{"formula": "ZrVSiGe", "sg": "Pmm2", "case": "at a pressure of 5 GPa", "xc": "PBEsol", "mean atomic volume [Å3/atom]": 15.5}
{"formula": "Pb2HfTiO6", "sg": "I4mm", "case": "+1% (100) biaxial strain", "xc": "RPBE", "remark": "doubtful", "electron band mass [m_0]": 0.94}
{"formula": "ordered Zr0.2Ti0.8N", "sg": "C2/m", "case": "-3% strain applied along the [010] axis", "xc": "GFN1-xTB (tight binding)", "ΔE vs. the undeformed cell [meV/atom]": 8.490, "uniaxial stress σ (positive in tension) [GPa]": -11.20}
{"formula": "In2GaAlP2As2", "sg": "Pm", "xc": "PBE", "directionally averaged hole effective mass (harmonic mean) [m_0]": 0.122}
{"formula": "PtCoSi2", "sg": "Pmn21", "xc": "PBEsol", "mean atomic volume [Å3/atom]": 13.3}
{"formula": "SrAl2HfO6", "sg": "R32", "xc": "PW91", "calculated electronic band gap [eV]": 3.82}
{"formula": "Sr2HfGeO6", "sg": "Fm-3m", "case": "on the lattice of Sr2HfSnO6", "xc": "r²SCAN", "calculated minimum direct energy gap [eV]": 3.962}
{"formula": "B2NP", "sg": "Amm2", "case": "at a pressure of 2 GPa", "xc": "GFN1-xTB (tight binding)", "mean atomic volume [Å3/atom]": 11.4}